{"compound": "ternary skutterudite Rh2Ge3Se3", "space_group": "R-3", "method": "r2SCAN+rVV10", "E_f [eV atom⁻¹]": -0.56}
{"compound": "LiRhF4", "space_group": "Cmmm", "method": "r2SCAN meta-GGA", "net magnetic moment μ [μB/atom]": 0.00}